Computed values

Crystal & System & Method & Remark & Equilibrium charge state with EF = E_VBM of Al0.25Ga0.75N [e] & Thermodynamically stable charge state at EF = E_CBM in Al0.25Ga0.75N [e] \\
\hline
O interstitial at SiO2/polar Al0.25Ga0.75N interfaces & 0.4 Å into the amorphous SiO2 from interface 2, the N face, (000-1), of Al0.25Ga0.75N against SiO2, bonded to 1 N + 1 Si at charge +1, bonded to 1 Al + 1 Ga + 1 Si at charge -2 & TASK & one site in one model; shallow levels aren't counted; includes a wider rearrangement of the stack & 1 & -2 \\